Computed values

1. CaPtP in Pmc21, (110) surface, 11.5 Å thick film: r²SCAN+D3(BJ) electron affinity χ 3.47 eV
2. Cd5S4Te in I-4m2, point defect Sb_Te, on 1 of 5 sublattice sites: DFT (r2SCAN) lattice parameter along the a axis 4.234 Å, c-axis length 30.28 Å, doped-site bond distance d_avg, averaged over the 4 nearest neighbours 2.746 Å, relative change in mean atomic volume -0.065 %
3. BaAgBi in P4/nmm, (100) surface, 12.4 Å film: mTASK electron affinity χ 2.09 eV
4. Pb4SnSe3S2 in Cm: PET-OMAD-S (machine-learned potential) average volume per atom 26.9 A^3/atom
5. La2RuSi in R3m, neutral Ru interstitial, 28-atom cell: r²SCAN+SOC (remark: doubtful: the average over energy may be far from the value at the Fermi level itself, and can even change the other way) electronic DOS in a window of about ±0.4 eV centered on the Fermi energy 0.914 states/eV per atom
6. CoNiB in Fdd2, (010) surface, 4.6 Å thick film: HSEsol electronic DOS in a window of about ±0.2 eV centered on the Fermi energy 0.230 states/eV per atom, spin polarisation near the Fermi level 10.12 %, maximum site-projected spin moment 1.509 μ_B
7. NiAl2O4 in I41/amd, Co substituting for Ni, 1 in 4: DFT (PBEsol) electronic DOS in a window of about ±0.4 eV centered on the Fermi energy 0.428 states/eV per atom, spin polarisation near the Fermi level -99.94 %, net μ_spin per cell 9 μ_B, maximum site-projected spin moment 2.477 μ_B
8. Sr2Rh3Sn in R-3m, point defect Ba_Sr, on 1 of 8 sublattice sites: WC electronic DOS in a window of about ±0.4 eV centered on the Fermi energy 0.659 states/eV per atom
9. Hf2Ru in P4/mmm, (110) surface, 6.8 Å film: DFT (r2SCAN) specific surface energy 2.09 J/m2
10. CsV5Se8 in C2/m, point defect I_Se (site 4 of 4), on 1 of 24 sublattice sites: DFT (PBEsol) (remark: doubtful) electronic DOS in a window of about ±0.4 eV centered on the Fermi energy 0.638 states/eV per atom, spin polarisation near the Fermi level 41.83 %, net μ_spin per cell 12.99 μ_B, maximum site-projected spin moment 1.786 μ_B
11. TaMo in C2/m, (100) surface, 7.9 Å thick film: r²SCAN+SOC (remark: doubtful) electronic DOS in a window of about ±0.2 eV centered on the Fermi energy 0.679 states/eV per atom
12. TiPd9Te2 in P4/mmm, neutral Ti-on-Te antisite, 24-atom cell, from the pure elements: DFT (PBEsol) ΔE_f -1.63 eV